Calculated properties

Formula, Space group, Case, Functional, Result
Fe6Al9Ge, #129, (001) slab, DFT (r2SCAN), surface energy 1.38 J/m2
Cu3InO6, #12, -, DFT (r2SCAN), volume 12.2 Å³/atom
MnTa9Nb2S6, #28, -, r2SCAN+rVV10, ρ 11.10 g/cm³; energy relative to competing phases 91 meV/atom; atomisation energy per atom 6.83 eV per atom; DOS at the Fermi level 0.46 per eV per atom
HgZn3Se4, #121, (102) slab, r2SCAN+rVV10, ionization potential (IP) 5.86 eV
BOF, Pnma, -, DFT (r2SCAN), bulk modulus B 22 GPa
TlFeO2, #4, -, DFT (r2SCAN), computed electronic band gap 2.19 eV
Ag4PtSe3, C2/c, -, r2SCAN+rVV10, ρ 9.16 g/cm³; energy relative to competing phases 43 meV/atom; atomisation energy per atom 3.53 eV per atom
NiMo2O6, #60, -, r2SCAN+U, volume 10.9 Å³/atom
Mn3FeAl11, #1, "double counting: fixed, bands: r2scan, kelvin: 600", "r2SCAN+DMFT at 600 K with a fixed double counting, paramagnetic", gap in the paramagnetic DMFT spectral function 0.0 eV; DMFT local moment m_loc on long timescales 1.36 Bohr magnetons; maximum instantaneous local moment along a single axis (DMFT) 2.24 Bohr magnetons
Zr3O, P-31m, (0001) surface, DFT (r2SCAN), WF 3.73 eV
ScNi4Si3, Cmc21, -, DFT (r2SCAN), ρ 5.95 g/cm³; energy relative to competing phases 68 meV/atom; atomisation energy per atom 5.23 eV per atom; DOS at the Fermi level 0.62 per eV per atom
Na3AlAs2, #72, -, SCAN, E_form -0.64 eV per atom
ThCo2Si2, #139, -, DFT (r2SCAN), maximum local magnetic moment 0.82 Bohr magnetons; volume magnetization μ0M 0.21 T; Fermi-level spin polarization magnitude 13 %; min(E_non-FM) − EFM 7 meV per magnetic atom
TlAcS2, #123, -, hybrid DFT (HSE06), computed smallest valence-to-conduction band separation at the same k-point 0.50 eV
Ge2Si, P-1, -, DFT (r2SCAN), ρ 4.39 g/cm³; energy relative to competing phases 7 meV/atom; atomisation energy per atom 4.13 eV per atom
MgZnBeS3, #160, -, r2SCAN+rVV10, volume 18.7 Å³/atom